First-principles data

GGA-PBEsol gives Fe2Pt3Mn2 (space group C2/m) (remark: not the ground state) a net spin moment of 1.94 μ_B/atom.